r2SCAN run on Sc4ZrN5 (scandium zirconium nitride) in Immm, (010) surface plane, d_slab = 4.5 Å finished: γ_surf = 1.49 J m-2
r2SCAN run on Mg-Pd-Au compound Mg4PdAu2 in R-3m, (0001) surface plane, d_slab = 7.3 Å finished: γ_surf = 0.86 J m-2
PET-OMAD-S (machine-learned potential) run on Au-Cu-In compound Au2CuIn in I4/mmm, (100) surface plane, d_slab = 4.2 Å finished: γ_surf = 0.94 J m-2
r2SCAN+D3(BJ)-ATM run on tin monoxide (010) surface in P2_12_12_1, d_slab = 13.6 Å finished: γ_surf = 0.64 J m-2
r2SCAN run on Zr2Ag4Zn3 in Fmmm, (001) surface, 13.4 Å film finished: γ_surf = 1.27 J m-2
PBEsol run on Ca3Ir2B (calcium iridium boride) in C2/c, (100) surface plane, d_slab = 9.0 Å finished: γ_surf = 1.17 J m-2
PBEsol run on SnHg3S4 (tin mercury sulfide) in I-42m, (100) surface plane, d_slab = 15.0 Å finished: γ_surf = 0.32 J m-2
PET-OMat-S (machine-learned potential) run on CsMoTeO6 (11-20) surface in P312, d_slab = 5.4 Å finished: γ_surf = 0.24 J m-2
r2SCAN run on Ti7Sn4 in R-3m, (10-11) surface, 14.3 Å film finished: γ_surf = 1.71 J m-2
WC run on YZr3 in P63/mmc, (10-11) surface, 7.7 Å film (remark: doubtful: it includes the strain energy of another functional's geometry) finished: γ_surf = 1.55 J m-2
PBEsol run on BaMg2AgSi (barium magnesium silver silicide) in I4mm, (100) surface plane, d_slab = 4.5 Å finished: γ_surf = 0.81 J m-2
r2SCAN run on Na2TlPS4 (100) surface in I-42m, d_slab = 14.1 Å finished: γ_surf = 0.30 J m-2
PBEsol run on fcc cobalt (111) surface, d_slab = 8.0 Å finished: γ_surf = 2.41 J m-2; vs lab value: Co (Fm-3m): mean surface energy = 1.95 J/m² (solid at melting point)
PBEsol run on La-Rh-Co-Ga compound LaRh2CoGa4 in R-3m, (11-20) surface plane, d_slab = 6.2 Å finished: γ_surf = 1.48 J m-2
r2SCAN run on ScAlGe (scandium aluminum germanide) in P4/nmm, (100) surface plane, d_slab = 11.6 Å finished: γ_surf = 1.22 J m-2
HSE06 run on AgGeSiP3 (010) surface in Cm, d_slab = 5.6 Å (remark: doubtful: it includes the strain energy of another functional's geometry) finished: γ_surf = 0.72 J m-2